Ti4MgCa3O12 (Pm, no. 6) was studied in hybrid DFT (HSE06), where its average bond length from Ca to its 8 closest atoms equals 2.476 angstrom and its average bond length from Mg to its 8 closest atoms equals 2.435 angstrom. MgCaSr10Ba12 (C2/m, no. 12) was studied in DFT (r2SCAN), where its average bond length from Ca to its 8 closest atoms equals 4.231 angstrom and its average bond length from Mg to its 8 closest atoms equals 3.948 angstrom.